Simulation summary

formula; system; theory; remark; Gibbs energy of activation at 25 °C taken as the largest increase from the reactants or any preceding minimum [kJ mol⁻¹]
aqueous cleavage of the Ge-Ge bond of GeH-Ge at a corner of a ten-atom cage cut from germanium and capped with H, as on a (111) face (a cluster model of germanium) by F⁻; 3 further explicit waters, etchant at 1 mol/L, an alternative to the lowest path found, direct path with no adduct; PBE0-D3(BJ)/SMD//B3LYP-D4; "this method missed its lab check; rough, as a constrained structure stands in for a saddle; ωB97M-V's barriers for Ge and SiGe are far above those from measured etch rates"; 172.9